{"compound": "Ir2B3", "space_group": "P63/mmc", "method": "vdW-DF2", "near-Fermi-level density of states (DOS, window half-width ≈ 0.2 eV) [states/eV per atom]": 0.224}
{"compound": "Ta2VW3", "space_group": "P4/mmm", "system": "(110) surface, 4.5 Å film", "method": "DFT (PBEsol)", "near-Fermi-level density of states (DOS, window half-width ≈ 0.2 eV) [states/eV per atom]": 1.297}
{"compound": "AlLa6Te2", "space_group": "P-62m", "system": "(10-10) face, 22.4 Å film", "method": "MS-PBEl", "near-Fermi-level density of states (DOS, window half-width ≈ 0.2 eV) [states/eV per atom]": 1.291}
{"compound": "rock-salt YS", "space_group": "Fm-3m", "system": "(001) surface, 16.4 Å film", "method": "HSE06 hybrid DFT", "near-Fermi-level density of states (DOS, window half-width ≈ 0.2 eV) [states/eV per atom]": 0.334}
{"compound": "Fe2Co2Al7", "space_group": "C2/m", "system": "(010) surface, 11.1 Å film", "method": "HSE06 hybrid DFT", "near-Fermi-level density of states (DOS, window half-width ≈ 0.2 eV) [states/eV per atom]": 0.202, "spin polarization ratio near the Fermi energy [%]": 8.42, "largest single-site spin moment (m_max) [μB]": 2.662}
{"compound": "Rh8W", "space_group": "I4/mmm", "system": "(1 0 0) face, 8.1 Å film", "method": "r2SCAN meta-GGA", "near-Fermi-level density of states (DOS, window half-width ≈ 0.2 eV) [states/eV per atom]": 1.108}
{"compound": "BaSrPtGe", "space_group": "R3m", "system": "(11-20) surface, 11.0 Å film", "method": "r2SCAN+SOC", "near-Fermi-level density of states (DOS, window half-width ≈ 0.2 eV) [states/eV per atom]": 0.796}
{"compound": "Fe2Sr2BaO6", "space_group": "I4/mmm", "system": "(1 0 1) face, 11.3 Å film", "method": "DFT (PBEsol)", "remark": "not the ground state", "near-Fermi-level density of states (DOS, window half-width ≈ 0.2 eV) [states/eV per atom]": 0.340, "spin polarization ratio near the Fermi energy [%]": -66.14, "largest single-site spin moment (m_max) [μB]": 3.427}
{"compound": "AlTi3O", "space_group": "Cmcm", "method": "DFT (PBEsol)", "near-Fermi-level density of states (DOS, window half-width ≈ 0.2 eV) [states/eV per atom]": 0.578, "G_VRH [GPa]": 86.13, "isotropic Young's modulus in the Voigt–Reuss–Hill (VRH) scheme [GPa]": 217.6, "polycrystalline Poisson's ratio ν (Hill average)": 0.263, "speed of sound (longitudinal, polycrystalline) [km s⁻¹]": 7.630, "transverse wave speed cT in a polycrystalline solid [km s⁻¹]": 4.326}
{"compound": "InRh2Np2", "space_group": "P4/mbm", "system": "(1 0 0) face, 3.7 Å film", "method": "DFT (PBEsol)", "near-Fermi-level density of states (DOS, window half-width ≈ 0.2 eV) [states/eV per atom]": 3.159, "spin polarization ratio near the Fermi energy [%]": 81.83}
{"compound": "SnZrS2Se2", "space_group": "C2/m", "method": "rVV10", "near-Fermi-level density of states (DOS, window half-width ≈ 0.2 eV) [states/eV per atom]": 0.245, "G_VRH [GPa]": 17.10, "isotropic Young's modulus in the Voigt–Reuss–Hill (VRH) scheme [GPa]": 44.10, "polycrystalline Poisson's ratio ν (Hill average)": 0.289}
{"compound": "AgMgSr", "space_group": "P4/nmm", "system": "(1 0 0) face, 11.3 Å film", "method": "HSE06 hybrid DFT", "near-Fermi-level density of states (DOS, window half-width ≈ 0.2 eV) [states/eV per atom]": 0.511}
{"compound": "PtCoSe4", "space_group": "P2/m", "system": "2D sheet, 1 layer", "method": "HSE06 hybrid DFT", "near-Fermi-level density of states (DOS, window half-width ≈ 0.2 eV) [states/eV per atom]": 0.305}
{"compound": "CuPtZr4", "system": "(100)-oriented slab, about 10 Å thick, with Nb for the outermost Zr", "method": "DFT (PBEsol)", "near-Fermi-level density of states (DOS, window half-width ≈ 0.2 eV) [states/eV per atom]": 1.030}
{"compound": "NbAu4", "system": "(0001) film, about 12 Å thick ({111} on the underlying cubic axes), with Hg for the outermost Au", "method": "WC", "near-Fermi-level density of states (DOS, window half-width ≈ 0.2 eV) [states/eV per atom]": 0.615}
{"compound": "YZnSn2", "space_group": "P4/nmm", "system": "(100) surface, 4.3 Å film", "method": "r2SCAN meta-GGA", "near-Fermi-level density of states (DOS, window half-width ≈ 0.2 eV) [states/eV per atom]": 0.712}